Simulation summary

r²SCAN run on KGdCuO₃ in C2/m finished: mean voltage of taking out all its K = 2.69 V